First-principles data

Crystal & Symmetry & Case & Functional & Remark & Result \\
\hline
Li4CdZnIn4Se4S6 & P21/m & - & DFT-r2SCAN & - & heat of formation -1.02 eV atom⁻¹ \\
Cd$_{2}$FeRu(P$_{2}$O$_{7}$)$_{2}$ & P-1, triclinic & - & r²SCAN+D4 & - & V/N 11.7 Å³ per atom \\
NaCl-type SnTe & - & - & RPA on RPBE's orbitals, for r²SCAN+rVV10's lowest face & - & γ$_{RPA}$ 0.35 J/m² \\
BaY$_{2}$Sn$_{2}$Se (001) surface & Pmmn, orthorhombic & - & r²SCAN+rVV10 & - & electron work function 1.65 eV \\
V$_{2}$Ga$_{2}$C (0001) surface & P6$_{3}$/mmc, hexagonal & - & DFT-r2SCAN & - & E$_{surf}$ 1.54 J/m² \\
Zn$_{3}$CoSe$_{4}$ (114) surface & P-4m2, tetragonal & - & the study of adsorption in HSE06 (starting from r²SCAN's structures) & - & CO adsorption energy (HSE06) -0.70 eV \\
TiRh$_{3}$Al$_{2}$ & P4/nmm, tetragonal & - & DFT-r2SCAN & - & V/N 13.8 Å³ per atom \\
ReAsS & Pmn2$_{1}$, orthorhombic & - & DFT-r2SCAN & - & net magnetization 0.00 μB/atom \\
ZnBeTe2 & P-4m2 & (112) surface & the study of adsorption in HSE06+D4 (starting from r²SCAN+rVV10's structures) & - & energy of adsorption of CO from the D4-corrected HSE06 hybrid functional -0.88 eV \\
LiSmS$_{2}$ & C2/m, monoclinic & - & DFT-r2SCAN & - & optical dielectric constant calculated with r2SCAN 5.75 \\
Ru$_{2}$Pt (0001) surface & R-3m, rhombohedral & - & DFT-r2SCAN & - & r²SCAN adsorption energy E$_{ads}$ of molecularly adsorbed H$_{2}$O -0.24 eV \\
NaSr$_{2}$Ir$_{6}$Be$_{2}$B$_{4}$ & Fddd, orthorhombic & - & DFT-r2SCAN & - & shear modulus μ 53 GPa; Young's modulus 141 GPa \\
Y$_{7}$Cu$_{16}$Sc$_{8}$GaTe$_{32}$ & Cm, monoclinic & - & DFT-r2SCAN & - & net magnetization 0.00 μB/atom \\
CoHfO$_{3}$ & R-3, rhombohedral & - & r²SCAN+U & - & shear modulus μ 62 GPa; Young's modulus 167 GPa \\
K$_{12}$Cd$_{5}$BeTe$_{11}$ & P1, triclinic & - & r²SCAN+rVV10 & - & net magnetization 0.00 μB/atom \\
Ga$_{2}$SbSe & P-3m1, trigonal & - & r²SCAN+D4 & - & ρ 5.25 g/cm^3; signed distance to the hull of all other phases (positive above) 112 meV/atom; density of states at the Fermi level 0.06 per eV per atom \\
Lu$_{6}$Ir$_{7}$Ga$_{16}$ & Fm-3m, cubic & - & DFT-r2SCAN & - & signed distance to the hull of all other phases (positive above) 72 meV/atom \\
CdSnI$_{4}$ & P-3m1, trigonal & - & r²SCAN+rVV10 & - & net magnetization 0.00 μB/atom \\
PbLu5Y6O18 & P1 & - & DFT-r2SCAN & - & heat of formation -3.56 eV atom⁻¹ \\
Ca$_{6}$RhCu$_{3}$Zn$_{2}$As$_{6}$ & P-62m, hexagonal & - & DFT-HSE06 & - & net magnetization 0.00 μB/atom \\
Na2Mg4TiF14 & C2/m & (001) surface & DFT-r2SCAN & - & E$_{surf}$ 0.19 J/m² \\
V$_{3}$O$_{7}$ & I4/mmm, tetragonal & - & DFT-r2SCAN & the magnetic order is undecided & net magnetization 0.10 μB/atom \\
Zn$_{7}$In$_{2}$As$_{2}$Se$_{7}$ & F222, orthorhombic & - & DFT-r2SCAN & - & net magnetization 0.00 μB/atom \\
Ti$_{9}$Cd$_{2}$Tl$_{2}$Al$_{2}$C$_{5}$ & R3m, rhombohedral & - & DFT-r2SCAN & - & heat of formation -0.66 eV atom⁻¹ \\